We ran r2SCAN on a 2D sheet of calcium chloride CaCl₂ (ε_biax = -1.2% in plane) and found that its ΔE vs. the undeformed cell is 1.946 meV atom⁻¹ and its average in-plane stress σ_2D (+ tensile, − compressive) is -0.408 N/m.

When K2PtC2 (P-3m1) (+1.8% shear strain between [11-20] and [1-100]) is calculated with SCAN, the ΔE vs. the undeformed cell is 0.222 meV atom⁻¹ and the shear component of the stress tensor is 0.210 GPa.

When ordered InSe₀.₁₂₅S₀.₁₂₅Te₀.₇₅ (#35) (uniaxially strained by +1.5% along [010]) is calculated with PBE, the ΔE vs. the undeformed cell is 0.556 meV atom⁻¹ and the applied uniaxial stress (σ > 0 for tension) is 0.389 GPa.

When the zirconium nickel silicide ZrNiSi₂ (#31) (+1% (001) biaxial strain, out-of-plane dimension fixed) is calculated with MACE-MPA-0 (machine-learned potential), the ΔE vs. the undeformed cell is 3.273 meV atom⁻¹ and the average in-plane stress (σ_xx + σ_yy)/2 (tensile > 0) is 3.582 GPa.

When ordered InP₀.₂₅As₀.₇₅ (#25) ((001) in-plane biaxial strain of +1.2%) is calculated with GFN1-xTB (tight binding), the ΔE vs. the undeformed cell is 1.162 meV atom⁻¹ and the average in-plane stress (σ_xx + σ_yy)/2 (tensile > 0) is 0.579 GPa.

We ran PET-OMat-S (machine-learned potential) on rutile GeO₂ ((001) in-plane biaxial strain of +1%) and found that its ΔE vs. the undeformed cell is 1.773 meV atom⁻¹ and its average in-plane stress (σ_xx + σ_yy)/2 (tensile > 0) is 2.810 GPa.

We ran PET-OMat-S (machine-learned potential) on a 2D sheet of MnPS₃ (ε_biax = -1.5% in plane) and found that its ΔE vs. the undeformed cell is 3.418 meV atom⁻¹ and its average in-plane stress σ_2D (+ tensile, − compressive) is -1.168 N/m.

When the barium titanium tin oxide Ba₂TiSnO₆ (#123) ((110) in-plane biaxial strain of +1.5%) is calculated with PBEsol, the ΔE vs. the undeformed cell is 5.494 meV atom⁻¹ and the average in-plane stress (σ_xx + σ_yy)/2 (tensile > 0) is 4.492 GPa.